Calculated properties

Formula & Symmetry & Theory & Transverse sound velocity v_t of the polycrystalline aggregate [km/s] & Elastic Debye temperature θ_D [K] \\
\hline
trigonal AlB₂N₂P & P3m1, #156 & r2SCAN & 6.624 & 1035 \\